DFT results

Task: estimate the PBE+D3(BJ) result for a 2D form of vanadium(IV) sulfide.
Answer: total magnetic moment per atom 0.13 Bohr magnetons per atom

Task: estimate the PBEsol result for Co in Fm-3m.
Answer: total magnetic moment per atom 1.68 Bohr magnetons per atom
In the lab, it shows a saturation moment per atom of 1.7 μB (fcc, bulk phase value).

Q: What does SCAN give for WVO4 in Pnc2?
A: The total magnetic moment per atom is 0.47 Bohr magnetons per atom.

Q: What does revTPSS give for Ti2Cr2CN3 in Cmm2, no. 35 ((2,2) superlattice)?
A: The total magnetic moment per atom is 0.52 Bohr magnetons per atom.

Task: estimate the LDA (VWN) result for Fe2MnCoPd2Ni2 in Pmmm, no. 47 ((1,1) superlattice).
Answer: total magnetic moment per atom 1.47 Bohr magnetons per atom

Q: What does r2SCAN give for C1b MnCoSb (remark: doubtful)?
A: The total magnetic moment per atom is 1.04 Bohr magnetons per atom.
Experiment gives it a saturation moment per atom of 1.4 μB (C1b).

Q: What does AM05 give for IrNi2Cu3 in P3m1?
A: The total magnetic moment per atom is 0.21 Bohr magnetons per atom.

Q: What does PBE give for MgVAsP in P-3m1 (4 + 4 superlattice)?
A: The total magnetic moment per atom is 0.18 Bohr magnetons per atom.